| Formula | System | Method | Remark | Result |
|---|---|---|---|---|
| a-SiO2 surface at a coverage of 4.1 OH/nm² | band of the O-C stretch of CH3 bonded to O (3 modes per cell) at the reacting site after the step O-H* + Si(nPr)(OMe)3 → O-Si(nPr)(OMe)2* + MeOH, 1.5 nm² cell | rev-vdW-DF2 | not checked against measurements; one small patch, and a learned potential made the glass; the product may have lower forms | IR band intensity per simulation cell (electric field along the surface normal) 70 km/mol |
| gas-phase addition Mo((CH3)3CN)2Cl2 + BH3 → MoH(BH2NC(CH3)3)((CH3)3CN)Cl2 | - | transition-state theory with Eckart tunneling on ωB97M-V//ωB97X-D3(BJ) | not checked against measurements; in ωB97M-V at 300 °C it's limited by collisions, so only an upper bound; overstated, as the saddle lies below the reactants; may be far slower at low pressure | log10 of the per-collision reaction probability at 100 °C in the high-pressure limit 0.0; log10 of the per-collision reaction probability at 200 °C in the high-pressure limit 0.0; log10 of the per-collision reaction probability at 300 °C in the high-pressure limit 0.0; log10 of the per-collision reaction probability at 400 °C in the high-pressure limit 0.0 |